First-principles data

At the rev-vdW-DF2 with spin-orbit coupling level, a 3-layer stack of BN in Ab Bc Cb stacking (site letters run upward through the stack, cations lowercase and anions uppercase) (remark: not checked against measurements) shows a ⟨φ⟩_2 − ⟨φ⟩_1 (layer averages of the electrostatic potential at the atoms, numbered from the lowest layer) of 159.0 mV and a ⟨φ⟩_3 − ⟨φ⟩_2 (layer averages of the electrostatic potential at the atoms, numbered from the lowest layer) of -22.6 mV. At the r²SCAN+rVV10 level, a 5-layer stack of WS2 in AbA BcB CaC AbA CaC stacking (site letters run upward through the stack, cations lowercase and anions uppercase) (remark: not checked against measurements) shows a ⟨φ⟩_2 − ⟨φ⟩_1 (layer averages of the electrostatic potential at the atoms, numbered from the lowest layer) of -46.5 mV, a 2D electron density gained by layer 2 from layer 1 beneath it of 1.64 ×10¹² cm⁻², a ⟨φ⟩_3 − ⟨φ⟩_2 (layer averages of the electrostatic potential at the atoms, numbered from the lowest layer) of -54.8 mV, a 2D electron density gained by layer 3 from layer 2 beneath it of 1.69 ×10¹² cm⁻², a ⟨φ⟩_4 − ⟨φ⟩_3 (layer averages of the electrostatic potential at the atoms, numbered from the lowest layer) of -54.9 mV and a 2D electron density gained by layer 4 from layer 3 beneath it of 1.71 ×10¹² cm⁻². According to rev-vdW-DF2, a 4-layer stack of InSe in AbbA BccB AbbA BccB stacking (site letters run upward through the stack, cations lowercase and anions uppercase) (remark: not checked against measurements) has a ⟨φ⟩_2 − ⟨φ⟩_1 (layer averages of the electrostatic potential at the atoms, numbered from the lowest layer) of 10.3 mV, a ⟨φ⟩_3 − ⟨φ⟩_2 (layer averages of the electrostatic potential at the atoms, numbered from the lowest layer) of 12.5 mV and a ⟨φ⟩_4 − ⟨φ⟩_3 (layer averages of the electrostatic potential at the atoms, numbered from the lowest layer) of -30.6 mV. According to LDA, a 5-layer stack of MoS2 in AbA CaC BcB AbA BaB stacking (site letters run upward through the stack, cations lowercase and anions uppercase) (remark: not checked against measurements) has a ⟨φ⟩_2 − ⟨φ⟩_1 (layer averages of the electrostatic potential at the atoms, numbered from the lowest layer) of 96.1 mV, a ⟨φ⟩_3 − ⟨φ⟩_2 (layer averages of the electrostatic potential at the atoms, numbered from the lowest layer) of 82.8 mV, a ⟨φ⟩_4 − ⟨φ⟩_3 (layer averages of the electrostatic potential at the atoms, numbered from the lowest layer) of 80.6 mV and a ⟨φ⟩_5 − ⟨φ⟩_4 (layer averages of the electrostatic potential at the atoms, numbered from the lowest layer) of -13.6 mV. According to rev-vdW-DF2 with spin-orbit coupling, a 5-layer stack of WSe2 in AbA CaC BcB CaC AcA stacking (sites lettered from the bottom, anions in capitals) (remark: not checked against measurements) has a ⟨φ⟩_2 − ⟨φ⟩_1 (layer averages of the electrostatic potential at the atoms, numbered from the lowest layer) of 61.3 mV, a ⟨φ⟩_3 − ⟨φ⟩_2 (layer averages of the electrostatic potential at the atoms, numbered from the lowest layer) of 51.4 mV, a ⟨φ⟩_4 − ⟨φ⟩_3 (layer averages of the electrostatic potential at the atoms, numbered from the lowest layer) of -50.7 mV and a ⟨φ⟩_5 − ⟨φ⟩_4 (layer averages of the electrostatic potential at the atoms, numbered from the lowest layer) of -10.7 mV. At the rev-vdW-DF2 with spin-orbit coupling level, 3-layer H-phase MoTe2 with the stacking sequence AbA-BaB-AbA (site letters run upward through the stack, cations lowercase and anions uppercase) (remark: not checked against measurements) shows a ⟨φ⟩_2 − ⟨φ⟩_1 (layer averages of the electrostatic potential at the atoms, numbered from the lowest layer) of 8.3 mV and a ⟨φ⟩_3 − ⟨φ⟩_2 (layer averages of the electrostatic potential at the atoms, numbered from the lowest layer) of -8.3 mV. According to rev-vdW-DF2 with spin-orbit coupling, 4-layer MoSe2 with AbA BcB AbA BcB stacking (site letters run upward through the stack, cations lowercase and anions uppercase) (remark: not checked against measurements) has a ⟨φ⟩_2 − ⟨φ⟩_1 (layer averages of the electrostatic potential at the atoms, numbered from the lowest layer) of -40.9 mV, a ⟨φ⟩_3 − ⟨φ⟩_2 (layer averages of the electrostatic potential at the atoms, numbered from the lowest layer) of 49.7 mV and a ⟨φ⟩_4 − ⟨φ⟩_3 (layer averages of the electrostatic potential at the atoms, numbered from the lowest layer) of -61.1 mV.